DFT results

At the MACE-MPA-0 (machine-learned potential) level, PtNi4 [I4/m] shows a volume of 12.0 Å³ per atom.

At the v2-sregTM level, the (010) surface of NbTi5C6 [C2/m] (4.6 Å film) shows a vacuum work function of 4.03 eV.